β-Si3N4(0001) with 6.0 NH2 and 6.0 NH per nm², reaction N-H* + ScCp3 → N-Sc(C5H5)2* + CpH (first ligand exchange), 1.50 nm² cell by HSE06-D3(BJ)//r²SCAN+rVV10 with a ωB97M-V cluster correction (remark: not checked against measurements; a ligand has slipped in that state) -> adsorption energy prior to reaction (negative values indicate binding) -1.08 eV
a-InGaO (In:Ga = 1:1), O atom (bonded to 3 In and 1 Ga; 3.74 Å from the defect) at an O vacancy (charge 0; the missing O was bonded to 3 In and 1 Ga; nearest metals Ga at 1.6 Å, In at 2.1 Å, In at 2.6 Å, In at 2.6 Å and Ga at 3.6 Å) by r2SCAN (remark: such values missed their lab check; a learned potential made the glass) -> C_Q (e²qQ/h) of ¹⁷O -1.62 MHz, asymmetry parameter η of the electric field gradient tensor 0.66
TiF4 adsorbed on Si-terminated C54-TiSi2(111) precovered with 5.9 I per nm², 1.36 nm² cell by rev-vdW-DF2 (remark: the layer has a lower arrangement that the search missed) -> longest titanium-fluorine bond length in the adsorbate 1.77 Å
rocksalt MgO, substitutional Os on the Mg site, charge +1, spin 1/2, about D4h symmetry by DD-PBE0 on HSE06 geometries -> sum of Mg atomic spin populations 0.00 electrons, sum of O atomic spin populations 0.20 electrons, sum of Os atomic spin populations 0.80 electrons
clean Mo(110) surface, band of the skeletal bend at CH bonded to two C and two Mo (mixed with the bend of CH bonded to two C and two Mo; the higher in wavenumber of 2 such; one mode per cell) at the reacting site before the step C5H5* → C5H4* + H* (earlier: Cp is adsorbed alone), cell area 1.1 nm² by r²SCAN+rVV10 (remark: not checked against measurements) -> integrated IR absorption intensity per cell, polarised along the surface normal 0.0 km/mol
In vacancy near the amorphous HfO2/amorphous In2O3 interface, at a depth of 3.0 Å in amorphous In2O3 from interface 1 by TASK (remark: one site in one model; one charge is only metastable; the glass itself may hold the carrier; includes a wider rearrangement of the stack; a broken-symmetry spin state; the same calculation in HSE06 missed its lab check) -> +3/+2 trap level above the valence band edge of amorphous In2O3 -0.28 eV
Sb_3 on the Ru(0001) surface with θ_H = 1 ML in fcc hollows, lowest-energy 2D structure, lying flat by r²SCAN+rVV10 -> d_min(Sb-Sb) in the cluster 3.16 Å, min. distance to a surface ruthenium atom 2.62 Å, net Bader charge of the cluster 0.92 e, net Hirshfeld spin moment of the cluster 0.0 μ_B, cluster adhesion energy referenced to the unrelaxed gas-phase cluster in its supported shape (positive means bound) 5.98 eV
dissociation of adsorbed cyclo[CH(SiCl3)CHCHCHCH] into adsorbed cyclo[CH(SiCl2)CHCHCHCH] and adsorbed Cl on the Mo/Si-terminated tetragonal MoSi2(110) slab by rev-vdW-DF2 (remark: not checked against measurements) -> energy of reaction with all species adsorbed separately -1.52 eV
amorphous HfO2 with 6.7 OH groups/nm², I atom (bonded to Ti; accepting 2 H bonds from O; one of 3 alike) of intact adsorbed TiI4, adsorbed at a surface density of 0.84 × 10¹⁴ per cm² by r²SCAN ΔSCF on r²SCAN+rVV10 geometries (remark: its lab check passed, but had no case like this; one small patch, and a learned potential made the glass) -> I 3d5/2 core ionization energy (relative to the vacuum level of the surface with no adsorbate, calibrated using one experimental peak) 623.56 eV
rhombohedral perovskite LaAlO3, substitutional N on the O site by DD-RSH-CAM (remark: r2SCAN misplaces the host's 4f levels; the host's gap may be too wide; this method missed its lab check) -> transition level (+3/0) above Ev 2.14 eV, transition level (+3/0) below Ec 4.28 eV, acceptor level (0/-1) above Ev 2.77 eV, acceptor level (0/-1) below Ec 3.65 eV
cubic BAs, substitutional Fe on the B site, minimum-energy configuration at every charge state by HSE06 (remark: the spin is unsure; not checked against measurements) -> defect relaxation volume for q = 0 15.7 Å3, strain derivative of the formation energy in charge state 0 under tensile biaxial strain in the (001) plane -217 meV/%, ∂E_form/∂ε for [110] uniaxial loading with free lateral relaxation, tensile strain positive, charge 0 -107 meV/%
substitutional In on an Hf site near the amorphous HfO2/amorphous InGaZn4O7 interface, distance to interface 2 = 1.1 Å, in a-HfO2, O coordination number 6 by r2SCAN (remark: one site in one model; involves a charge at which the stack's own anions bond to each other; not converged with the cell's size; the same calculation in HSE06 missed its lab check) -> defect effective U parameter centered on charge state 0 -0.08 eV
CHN(CH)CHCHN(a) → CHN(C)CHCHN(a) + H(a) on CoSi2(110)-Co/Si by harmonic transition-state theory on r²SCAN+rVV10//rev-vdW-DF2 (remark: the same calculation in rev-vdW-DF2 missed its lab check on barriers; the surface itself rearranges) -> log10 of the site-normalized backward rate constant in s⁻¹ at unit coverages, 300 °C 5.9
a-InGaO (In:Ga = 1:2), O atom (of a hydroxyl; neighbours Ga at 1.91 Å (which has 4 O), Ga at 2.27 Å (6 O), In at 2.59 Å (6 O); H at 0.994 Å; 0.99 Å from the defect) at an O vacancy holding two H (charge +2; as one H on metal and a hydroxyl; the missing O was bonded to 2 In and 1 Ga; nearest metals Ga at 1.9 Å, In at 2.3 Å, In at 2.4 Å, In at 3.4 Å and Ga at 3.5 Å) by r2SCAN (remark: not checked against measurements; a learned potential made the glass; includes a lasting rearrangement of the glass; without the cell's charged background, about 0.2 eV higher per unit of positive charge; with the core hole its sign may differ) -> O 1s BE shift (initial state only) vs. mean O BE of the defect-free film 0.58 eV, O 1s binding energy shift in the initial-state approximation, relative to the same atom without the defect 0.65 eV
α-cristobalite SiO2(101) surface with 4.9 single silanol groups per nm², band of the bend of CH bonded to two C and Mg (the 4th highest in wavenumber of 4 such; 3 modes per cell) at the reacting site after the step O-SiMe3* + MgCp2 → O-Mg(C5H5)* + Si(C5H5)Me3 (earlier: SiMe3(NMe2) binds at O-H and loses NMe2 as HNMe2), cell area 1.6 nm² by PBEsol (remark: not checked against measurements; the product may have lower forms) -> integrated IR absorption intensity per cell, polarised along the surface normal 200 km/mol
bare anatase TiO2(001), etch step *Ti + *OH + HBr(g) → *Ti-Br + H2O(g) (HBr turning OH into H2O; once the site has reacted with 1 HBr), 1.28 nm² cell by RPBE//r²SCAN+rVV10 (remark: not checked against measurements; other bonds change too; the surface is metastable, as it has a lower form) -> best-site net reaction energy including product desorption, relative to the separated reactants 0.07 eV